Calculated properties

HSE06 (partly with r2SCAN force constants) + T-matrix and Boltzmann transport run on 4H-SiC, interstitial iron, 4H, q = -2, without phonon-carrier scattering, isotropic average (remark: the same calculation in r2SCAN missed its lab check on dopants that give free carriers; the defect's scattering is probably a little low; rough, as it's largely extrapolated to long waves; from a small supercell, whose images affect the defect strongly) finished: 300 K lattice thermal conductivity at a defect density of 1E21 cm-3 = 81.6 W m⁻¹ K⁻¹